{"formula": "Cu₂PbSnS₅", "sg": "P3m1, No. 156", "case": "0.5 GPa", "xc": "rSCAN", "average DOS within approximately ±0.2 eV of the Fermi level [states/eV per atom]": 0.671}
{"formula": "FeNi₂O₃", "sg": "P3̄m1, No. 164", "case": "+1.6% (101̄0) biaxial strain", "xc": "PBE", "remark": "not the ground state", "average DOS within approximately ±0.2 eV of the Fermi level [states/eV per atom]": 0.787, "spin polarization near the Fermi level [%]": -52.94, "maximum spin magnetic moment on a single atom [μB]": 3.627}
{"formula": "Li3Mn2Zn3", "sg": "P4mm", "xc": "PBE", "average DOS within approximately ±0.2 eV of the Fermi level [states/eV per atom]": 0.627, "spin polarization near the Fermi level [%]": -42.21, "maximum spin magnetic moment on a single atom [μB]": 3.699}
{"formula": "B2 TiNi", "sg": "Pm-3m", "case": "at 9 GPa", "xc": "PBEsol", "average DOS within approximately ±0.2 eV of the Fermi level [states/eV per atom]": 1.299, "⟨v_F⟩ [10⁵ m/s]": 3.630}
{"formula": "Ge3Si2C", "sg": "Imm2", "case": "+1.5% uniaxial strain along [001]", "xc": "LDA", "average DOS within approximately ±0.2 eV of the Fermi level [states/eV per atom]": 0.070, "energy difference ΔE with respect to the unstrained lattice [meV/atom]": 1.610, "axial stress under uniaxial loading (tensile positive) [GPa]": 1.991}
{"formula": "In2AlN2As", "sg": "Imm2", "xc": "PBE", "average DOS within approximately ±0.2 eV of the Fermi level [states/eV per atom]": 0.034}
{"formula": "MoVC₂", "sg": "Pmma, No. 51", "case": "+1% (010) biaxial strain", "xc": "vdW-DF-cx", "average DOS within approximately ±0.2 eV of the Fermi level [states/eV per atom]": 0.613}
{"formula": "211 MAX phase Zr₂AlC", "xc": "PBEsol", "average DOS within approximately ±0.2 eV of the Fermi level [states/eV per atom]": 0.322}
{"formula": "HfNbCN", "sg": "P4/mmm, No. 123", "xc": "PBE", "average DOS within approximately ±0.2 eV of the Fermi level [states/eV per atom]": 0.368, "⟨v_F⟩ [10⁵ m/s]": 7.689, "ħω_p (directional average) [eV]": 7.272, "basal-plane Drude plasma energy ħω_p [eV]": 7.323, "c-axis unscreened plasma energy [eV]": 7.167, "⟨ρλ⟩ (orientational average) [10⁻¹⁶ Ω m²]": 7.560}
{"formula": "HfTiB₂", "sg": "Pmc2₁, No. 26", "case": "under uniaxial strain of -2% in the [100] direction", "xc": "PBEsol", "average DOS within approximately ±0.2 eV of the Fermi level [states/eV per atom]": 0.511, "energy difference ΔE with respect to the unstrained lattice [meV/atom]": 7.321, "axial stress under uniaxial loading (tensile positive) [GPa]": -10.18}
{"formula": "MnFe₂Co", "sg": "Pmmm, No. 47", "xc": "WC", "average DOS within approximately ±0.2 eV of the Fermi level [states/eV per atom]": 0.940, "⟨v_F⟩ [10⁵ m/s]": 2.617, "spin polarization near the Fermi level [%]": 56.32, "maximum spin magnetic moment on a single atom [μB]": 2.510}
{"formula": "Sn2Al", "sg": "I4/mmm", "xc": "WC", "average DOS within approximately ±0.2 eV of the Fermi level [states/eV per atom]": 0.570}
{"formula": "Ba₂TiVS₆", "sg": "P3̄m1, No. 164", "case": "-0.75% (112̄0) biaxial strain", "xc": "PBEsol", "remark": "doubtful: the k-mesh, or the interpolation on it, may be too coarse", "average DOS within approximately ±0.2 eV of the Fermi level [states/eV per atom]": 0.287}
{"formula": "Mn₂IrCoGe₂", "sg": "P6̄m2, No. 187", "case": "+2% (0001) biaxial strain", "xc": "PBEsol", "average DOS within approximately ±0.2 eV of the Fermi level [states/eV per atom]": 0.724, "spin polarization near the Fermi level [%]": -3.18, "maximum spin magnetic moment on a single atom [μB]": 2.774, "energy difference ΔE with respect to the unstrained lattice [meV/atom]": 13.89, "half-trace of the in-plane stress tensor (compression negative) [GPa]": 8.200}
{"formula": "NdVO₃", "sg": "Pm3̄m, No. 221", "case": "4.5 GPa", "xc": "PBEsol", "average DOS within approximately ±0.2 eV of the Fermi level [states/eV per atom]": 1.470, "spin polarization near the Fermi level [%]": 73.75, "maximum spin magnetic moment on a single atom [μB]": 3.163}
{"formula": "VFeN2", "sg": "P-4m2", "case": "-3% uniaxial strain along [100]", "xc": "r2SCAN", "average DOS within approximately ±0.2 eV of the Fermi level [states/eV per atom]": 0.751, "⟨v_F⟩ [10⁵ m/s]": 2.306, "spin polarization near the Fermi level [%]": -33.89, "maximum spin magnetic moment on a single atom [μB]": 2.392}
{"formula": "InBSb₂", "sg": "R3m, No. 160", "xc": "PBE+D3", "average DOS within approximately ±0.2 eV of the Fermi level [states/eV per atom]": 0.172, "⟨v_F⟩ [10⁵ m/s]": 4.192}
{"formula": "SnMoS₄", "sg": "P2/m, No. 10", "xc": "LDA", "average DOS within approximately ±0.2 eV of the Fermi level [states/eV per atom]": 0.415}
{"formula": "WMoO₆", "sg": "P4/mmm, No. 123", "xc": "PBEsol", "average DOS within approximately ±0.2 eV of the Fermi level [states/eV per atom]": 0.080}
{"formula": "face-centered cubic Ru", "xc": "WC", "average DOS within approximately ±0.2 eV of the Fermi level [states/eV per atom]": 1.051, "⟨v_F⟩ [10⁵ m/s]": 6.949}
{"formula": "Cd₃SeTe₂", "sg": "P3̄m1, No. 164", "case": "1 GPa", "xc": "r2SCAN", "average DOS within approximately ±0.2 eV of the Fermi level [states/eV per atom]": 0.244}
{"formula": "rock-salt ZrN", "sg": "Fm-3m", "xc": "r2SCAN", "average DOS within approximately ±0.2 eV of the Fermi level [states/eV per atom]": 0.312, "⟨v_F⟩ [10⁵ m/s]": 10.76}
{"formula": "TiW₄Ru₅", "sg": "P4/mmm, No. 123", "case": "in the TiNb₄Ru₅ lattice", "xc": "WC", "remark": "doubtful", "average DOS within approximately ±0.2 eV of the Fermi level [states/eV per atom]": 1.276}
{"formula": "Ag₃Sn", "sg": "P6̄m2, No. 187", "case": "5 GPa", "xc": "LDA", "average DOS within approximately ±0.2 eV of the Fermi level [states/eV per atom]": 0.260, "⟨v_F⟩ [10⁵ m/s]": 12.35}